Computed values

CsNaSe [No. 131]; DFT-PBEsol; density 3.289 g/cm³; mean distance to the nearest neighbour 3.377 Å; lattice constant a 5.551 Å; lattice constant c 7.696 Å; mean distance from the Na site to its 4 nearest neighbours 3.377 Å
Pt2CuIn [No. 123]; DFT-r2SCAN; density 15.31 g/cm³; mean distance to the nearest neighbour 2.766 Å; lattice constant a 4.040 Å; lattice constant c 3.779 Å; mean distance from the Cu site to its 12 nearest neighbours 2.796 Å
Ba2Sc2AsP [No. 74]; DFT-r2SCAN; density 3.934 g/cm³; mean distance to the nearest neighbour 2.934 Å; lattice constant a 6.091 Å; lattice constant b 6.097 Å; lattice constant c 21.39 Å; mean distance from As to its 4 nearest neighbours 2.773 Å
ordered ZrS1.5Se0.5 [No. 164]; r²SCAN+D3(BJ); density 4.212 g/cm³; mean distance to the nearest neighbour 2.584 Å; lattice constant a 7.394 Å; lattice constant c 5.955 Å; mean distance from the Zr site to its 6 nearest neighbours 2.594 Å
BeZnS2 [Pmc21]; DFT-r2SCAN; density 3.405 g/cm³; mean distance to the nearest neighbour 2.168 Å; lattice constant a 3.601 Å; lattice constant b 6.297 Å; lattice constant c 5.957 Å; shortest distance from Zn to another atom 2.309 Å
K2Li4BiAs [No. 25]; DFT-HSE06; density 3.092 g/cm³; mean distance to the nearest neighbour 2.812 Å; lattice constant a 4.639 Å; lattice constant b 6.914 Å; lattice constant c 6.527 Å; mean distance from Bi to its 6 nearest neighbours 2.822 Å
Pt6Zn2N [No. 123]; DFT-r2SCAN; density 16.72 g/cm³; mean distance to the nearest neighbour 2.349 Å; lattice constant a 4.058 Å; lattice constant c 7.930 Å; mean distance from the Pt site to its first shell of neighbours 2.633 Å
Cs4Ca2MgZnAs4 [No. 121]; DFT-HSE06; density 4.129 g/cm³; mean distance to the nearest neighbour 3.128 Å; lattice constant a 6.847 Å; lattice constant c 17.18 Å; mean distance from Mg to its 4 nearest neighbours 2.883 Å; mean distance from Zn to its 4 nearest neighbours 2.824 Å